crystal	case	theory	remark	final-state (screening) part of the Zn 2p3/2 shift (relative to the substrate's own line) [eV]
ZnO(0001) (wurtzite, hydroxylated, 5.6 bridging OH/nm²)	surface Zn atom (bonded to 4 O; 1.3 Å below the adsorbate-free surface's top heavy atom; one of 2 alike) beside intact adsorbed MeOH, 0.92 nm⁻² coverage	r²SCAN ΔSCF on r²SCAN+rVV10 geometries	the slab has an unscreened polarization field; a bond of the surface opens	0.16